Compound  Space group  Case  Theory  Remark  Result
orthorhombic ScRh4Ga3  Pmmm, #47  C_i×, supercell size: 32 atoms, reference: pure elements  DFT (PBEsol)  -  formation enthalpy 3.49 eV
laitakarite (Bi4Se3)  R-3m, #166  substitutional vanadium impurity at the bismuth site (3-fold site), 1/16 substitution  DFT (LDA)  doubtful: the moment doesn't fit the electron count, so bands are partly filled on this k-mesh  net magnetic moment of the simulation cell (spin only) 3.198 μ_B; maximum site-projected spin moment 2.948 μ_B